DFT results

crystal; symmetry; system; functional; remark; result
ferroelectric orthorhombic hafnium dioxide; -; Si-Zr pair (Si(Hf)–Zr(Hf)), charge -1, spin 1/2, about C1 symmetry, nucleus: O with 1 Si at 1.69 Å, 1 Hf at 2.08 Å and 1 Zr at 2.26 Å, 1.69 Å from the atom with the most spin; r2SCAN on HSE06 geometries; "the electron may be partly the host's own; in a test radical the isotropic part was over 25% off the all-electron value"; "isotropic ¹⁷O hyperfine coupling a -35.3 MHz; axial ¹⁷O hyperfine coupling b (A∥ = a + 2b) -6.00 MHz"
monoclinic ZrO2; P21/c; Au on Zr's site, charge -2, spin 1/2, about C1 symmetry, nucleus: O with 2 Zr at 2.00 to 2.09 Å and 1 Au at 2.08 Å, 2.08 Å from the atom with the most spin; r2SCAN on HSE06 geometries; in a test radical the isotropic part was over 25% off the all-electron value; "isotropic ¹⁷O hyperfine coupling a -73.9 MHz; axial ¹⁷O hyperfine coupling b (A∥ = a + 2b) -18.1 MHz"
theta-Al2O3; C2/m; F on O's site next to Ga on Al's site, charge 0, spin 1/2, on the Al site with 4 O at a mean 1.77 Å and the O site with 3 Al at a mean 1.83 Å, about Cs symmetry, nucleus: O with 3 Al at 1.73 to 1.88 Å, 4.11 Å from the atom with the most spin; DD-PBE0 on HSE06 geometries; this charge is never the stable one; "isotropic ¹⁷O hyperfine coupling a -9.06 MHz; axial ¹⁷O hyperfine coupling b (A∥ = a + 2b) -0.66 MHz; quadrupole coupling eQVzz/h of ¹⁷O 2.66 MHz; net spin on the atom (in its Voronoi cell) 0.004 electrons"
alpha-quartz silicon dioxide; -; Al-Zr pair (Al(Si)–Zr(Si)), charge 0, spin 1/2, about C1 symmetry, nucleus: O with 1 Si at 1.61 Å and 1 Al at 1.73 Å, 2.39 Å from the atom with the most spin; HSE06; HSE06, which gave the structure, may spread the hole too far; "isotropic ¹⁷O hyperfine coupling a -34.0 MHz; axial ¹⁷O hyperfine coupling b (A∥ = a + 2b) -39.9 MHz; quadrupole coupling eQVzz/h of ¹⁷O 3.46 MHz; field-gradient asymmetry η 0.66; net spin on the atom (in its Voronoi cell) 0.235 electrons; net s spin on the atom (in its PAW sphere) 0.006 electrons"
hafnium zirconate; Pc; substitutional Fe on the Hf site, polar orthorhombic phase, Hf and Zr in alternate (001) planes, charge +1, spin 5/2, about C1 symmetry, nucleus: O with 1 Fe at 2.16 Å, 1 Hf at 2.29 Å and 1 Zr at 2.33 Å, 2.16 Å from the atom with the most spin; r2SCAN on HSE06 geometries; "a lower, rearranged state exists; in a test radical the isotropic part was over 25% off the all-electron value"; "isotropic ¹⁷O hyperfine coupling a -30.0 MHz; axial ¹⁷O hyperfine coupling b (A∥ = a + 2b) -22.0 MHz"